Computed values

Crystal & Space group & Case & Method & Result & expt. \\
\hline
indium gallium aluminum arsenide In2GaAlAs4 & R3m, no. 160 & - & SevenNet-0 (machine-learned potential) & V/N 26.6 Å^3/atom & - \\
Mn6PbGeC2 & P4/mmm, no. 123 & - & PW91 & net magnetic moment μ 0.78 μB per atom & - \\
gallium aluminum oxide GaAl3O6 & Pm, no. 6 & +1.6% biaxial strain in the (001) plane & GGA-PBEsol & maximum first-shell O–neighbour separation r_max 2.043 Å; (001) out-of-plane strain -0.916 % & - \\
FePtPdNi intermetallic & Pmmm, no. 47 & +1% uniaxial strain along [010] & GGA-PBE & V/N 13.7 Å^3/atom & - \\
ScAl3O6 & R3 & -1% biaxial strain in the (0001) plane & LDA & calculated band gap 5.22 eV & - \\
Hf3GeO8 & P-43m, no. 215 & +2% biaxial strain in the (111) plane & GGA-PBE & a-axis length 5.093 Å; crystal density 9.263 g/cm3; mean distance to the closest neighbouring atom 1.973 Å; minimum distance from Hf to its nearest neighbors 2.080 Å; maximum first-shell Hf–neighbour separation r_max 2.394 Å; (111) out-of-plane strain -2.123 % & - \\
IrAl6 & I4/mmm & - & GGA-PBEsol & V/N 15.6 Å^3/atom & - \\
TaMoN2Br2 & P-6m2, no. 187 & on the lattice of TaMoN2I2 & PBE+D3(BJ) & net magnetic moment μ 0.11 μB per atom & - \\
Ni2GeSi & P2_1, no. 4 & +0.5% biaxial strain in the (001) plane & r²SCAN & V/N 12.0 Å^3/atom & - \\
beryllium telluride BeTe & F-43m, no. 216 & - & GGA-PBEsol & crystal density 5.133 g/cm3; mean distance to the closest neighbouring atom 2.430 Å; a-axis length 5.612 Å; mean distance between the tellurium site and the 4 closest atoms 2.430 Å & density = 5.09 g/cm³ (zincblende, calculated density), a = 5.61 Å (sphalerite) \\
CuPt-ordered In2SbAs & R3m & - & GGA-PBEsol & V/N 31.9 Å^3/atom & - \\
SnGeSi3 & R3m, no. 160 & +1% biaxial strain in the (0001) plane & GGA-PBEsol & electronic DOS in a window of about ±0.2 eV centered on the Fermi energy 0.066 states/eV per atom; strain energy per atom 2.094 meV atom⁻¹; average in-plane normal stress (+ tensile, − compressive) 1.550 GPa & - \\
cadmium chromium aluminum oxide CdCrAlO4 & Imma, no. 74 & - & r²SCAN & net magnetic moment μ 0.43 μB per atom & - \\
AlIn3P4 & P-43m & - & GGA-PBEsol & V/N 24.0 Å^3/atom & - \\
tungsten chromium oxide WCrO6 & P4/mbm, no. 127 & - & GGA-PBEsol & V/N 12.2 Å^3/atom & - \\
Zr3Ge3N8 & R3 & - & PET-OMat-S+D3(BJ) (machine-learned potential) & isotropic shear modulus μ (Hill approximation) 54.67 GPa; Hill Young's modulus E_H 124.6 GPa; elastic stiffness constant C11 118.5 GPa; elastic stiffness constant C12 11.32 GPa; elastic stiffness constant C13 15.01 GPa; elastic stiffness constant C33 219.7 GPa & - \\